Within DFT-LDA, Pd3Bi2Se2 in C2/m is found to have a density of states within about 0.4 eV of the Fermi level of 0.341 states/eV per atom.

orthorhombic Cu5 O6 Zn1 in Amm2 was studied in DFT (PBEsol), where its density of states within about 0.4 eV of the Fermi level equals 0.546 states/eV per atom.

orthorhombic Al6 Ni3 Pt1 Rh2 in Pmm2 (+3% biaxial strain in the (100) plane) was studied in DFT (PBE), where its density of states within about 0.4 eV of the Fermi level equals 0.411 states/eV per atom.

Within DFT (PBEsol), LuPtBi in P4/nmm (remark: doubtful) is found to have a density of states within about 0.4 eV of the Fermi level of 0.392 states/eV per atom.

Cr2WHfN4 in P3m1 was studied in DFT (PBEsol) (remark: doubtful), where its density of states within about 0.4 eV of the Fermi level equals 0.524 states/eV per atom.

trigonal C7 Ge1 Si7 Sn1 in P3m1 was studied in DFT (PBE), where its density of states within about 0.4 eV of the Fermi level equals 0.137 states/eV per atom.

Within DFT (PBEsol), hexagonal Na1 Pd10 Y1 in P6/mmm (-1.6% uniaxial strain along [0001]) is found to have a density of states within about 0.4 eV of the Fermi level of 0.815 states/eV per atom, an energy relative to the unstrained cell of 2.675 meV/atom and a uniaxial stress, positive in tension of -3.298 GPa.

cubic Al12 Nb1 in Im-3 was studied in AM05, where its density of states within about 0.4 eV of the Fermi level equals 0.465 states/eV per atom.

orthorhombic Co1 P1 W1 in Pnma (at 6 GPa) was studied in DFT (PBE), where its density of states within about 0.4 eV of the Fermi level equals 0.626 states/eV per atom.

Within DFT (PBE), Fe3C4 in Fd-3m is found to have a density of states within about 0.4 eV of the Fermi level of 0.764 states/eV per atom, a spin polarisation near the Fermi level of 20.64 % and a largest spin moment on one atom of 1.441 μB.

Within DFT (PBEsol), monoclinic O8 Ti3 V1 in C2/m (remark: doubtful) is found to have a density of states within about 0.4 eV of the Fermi level of 0.286 states/eV per atom and a spin polarisation near the Fermi level of 83.04 %.

trigonal Cr1 Mo4 N8 Zr3 in P3m1 (+0.8% uniaxial strain along [0001]) was studied in DFT (PBEsol) (remark: doubtful), where its density of states within about 0.4 eV of the Fermi level equals 0.492 states/eV per atom, its energy relative to the unstrained cell equals 1.204 meV/atom and its uniaxial stress, positive in tension equals 4.636 GPa.

Within PBE+D3(BJ), trigonal S5 Se3 Sn1 Ta1 Zr2 in P3m1 is found to have a density of states within about 0.4 eV of the Fermi level of 0.436 states/eV per atom.

rhombohedral Au2 Ba3 in R-3 (at 3 GPa) was studied in DFT (PBEsol), where its density of states within about 0.4 eV of the Fermi level equals 0.825 states/eV per atom.

Within DFT (PBEsol), ScFe6Ge6 in P6/mmm (no spin) (remark: doubtful) is found to have a density of states within about 0.4 eV of the Fermi level of 1.397 states/eV per atom.

cubic Ag3 Cd1 Ni1 Se4 in P-43m (no spin) was studied in RPBE, where its density of states within about 0.4 eV of the Fermi level equals 0.858 states/eV per atom.

Within DFT (PBE), monoclinic Nb1 Pt3 S6 Se2 in P2/m (at 4 GPa) (remark: doubtful) is found to have a density of states within about 0.4 eV of the Fermi level of 0.365 states/eV per atom.

Within DFT (PBE), orthorhombic Ir2 Mn2 Si1 Sn1 in Pmn21 (-1% biaxial strain in the (001) plane) is found to have a density of states within about 0.4 eV of the Fermi level of 0.527 states/eV per atom, a spin polarisation near the Fermi level of -21.29 %, a largest spin moment on one atom of 3.529 μB, an energy relative to the unstrained cell of 1.255 meV/atom and a mean in-plane stress, positive in tension of -1.066 GPa.

Within r2SCAN meta-GGA, trigonal B5 N6 Sb1 in P3m1 is found to have a density of states within about 0.4 eV of the Fermi level of 0.136 states/eV per atom.

Within DFT (PBEsol), hexagonal C2 Nb1 Ta1 in P-6 (on the lattice of TaNbN2) is found to have a density of states within about 0.4 eV of the Fermi level of 0.579 states/eV per atom.

Within DFT (PBE), tetragonal O8 Rb1 Ru4 in I4/m is found to have a density of states within about 0.4 eV of the Fermi level of 0.630 states/eV per atom.

Within DFT (PBE), monoclinic B3 Fe1 Ni2 in C2/m (+2.25% shear strain between [100] and [010]) is found to have a density of states within about 0.4 eV of the Fermi level of 0.450 states/eV per atom, a spin polarisation near the Fermi level of -16.87 %, a largest spin moment on one atom of 0.745 μB, an energy relative to the unstrained cell of 1.901 meV/atom and a shear stress of 3.373 GPa.

Cu6SbAsSe8 in Amm2 (+1.5% biaxial strain in the (001) plane, other dimensions held) was studied in r2SCAN meta-GGA, where its density of states within about 0.4 eV of the Fermi level equals 0.370 states/eV per atom, its energy relative to the unstrained cell equals 4.131 meV/atom and its mean in-plane stress, positive in tension equals 2.026 GPa.

hexagonal Sb8 Si3 Zr3 in P-6 was studied in optB88-vdW, where its density of states within about 0.4 eV of the Fermi level equals 0.615 states/eV per atom.

monoclinic C2 Mo3 V1 in Pc (+1% biaxial strain in the (001) plane) was studied in DFT-LDA, where its density of states within about 0.4 eV of the Fermi level equals 0.584 states/eV per atom.

Within rev-vdW-DF2, trigonal Re4 Se1 Te7 in P3m1 is found to have a density of states within about 0.4 eV of the Fermi level of 0.795 states/eV per atom.

monoclinic O4 V1 W1 in P2/m (+1.5% uniaxial strain along [001]) was studied in RPBE, where its density of states within about 0.4 eV of the Fermi level equals 0.445 states/eV per atom and its largest spin moment on one atom equals 1.663 μB.

Within DFT (PBEsol), monoclinic Ge1 Si1 W1 in Cm (-4.5% uniaxial strain along [010]) is found to have a density of states within about 0.4 eV of the Fermi level of 0.228 states/eV per atom, an energy relative to the unstrained cell of 32.17 meV/atom and a uniaxial stress, positive in tension of -15.88 GPa.

Within r2SCAN meta-GGA, spinel CoNi2S4 in Fd-3m (at 4 GPa) is found to have a density of states within about 0.4 eV of the Fermi level of 0.450 states/eV per atom.

Within DFT-LDA, orthorhombic PtSi in Pnma is found to have a density of states within about 0.4 eV of the Fermi level of 0.244 states/eV per atom.

Within DFT (PBEsol), SnSi5C3Ge3 in P3m1 is found to have a density of states within about 0.4 eV of the Fermi level of 0.142 states/eV per atom.

Within PBE+D3(BJ), orthorhombic Pd1 S2 in Pbca (-2% uniaxial strain along [001]) is found to have a density of states within about 0.4 eV of the Fermi level of 0.236 states/eV per atom.